Calculated properties

Si52N56H16 model of Si-rich a-SiN:H with 13% hydrogen content, reaction Si-H + HCl → Si-Cl + H2 of one molecule with one Si-H bond, at one 1.48 Å bond picked as typical, with the attacked Si bonded to 1 H and 3 N, and the leaving H to 1 Si, with the molecule beside it, before it reacts / r2SCAN+rVV10 (remark: the glass is a bond-switching model) / r(Si_attacked–H_leaving): 1.47 Å / internuclear distance r between the attacked silicon and the chlorine of the attacking molecule: 3.81 Å / distance between the Cl of the molecule and the transferred H: 1.33 Å / interatomic distance from the departing H to the transferring H: 2.84 Å